Calculations on chromium interstitial migration in orthorhombic NiSi [Pnma, no. 62] (lattice parameters b < a < c) with RPBE on r2SCAN geometries yield a m_Cr at the TS of 2.14 μB.
With PBEsol on r2SCAN geometries, we obtain for chromium interstitial migration in orthorhombic Ni<sub>2</sub>Si [Pnma, no. 62] (lattice parameters b < a < c) a m_Cr at the TS of 0.96 μB.